Q: What does r²SCAN molecular dynamics give for the recoil ejection of Ge from the surface of H-terminated Ge(100)-(2×1) (one H per dimer atom) (single MD trajectory, 10.96 eV outward normal recoil of Ge (4 Ge-Ge surface bonds, depth 2.72 Å below the top atom), cell area 1.28 nm², 0 K)?
A: The kinetic energy of the Ge along the normal (at 90.62 fs) is 3.10 eV, the kinetic energy of the Ge along the normal (at 108.22 fs) is 2.38 eV, the kinetic energy of the Ge along the normal (at 130.22 fs) is 1.69 eV, the kinetic energy of the Ge along the normal (at 154.42 fs) is 1.26 eV, the kinetic energy of the Ge along the normal (at 185.22 fs) is 0.85 eV and the kinetic energy of the Ge along the normal (at 222.62 fs) is 0.54 eV.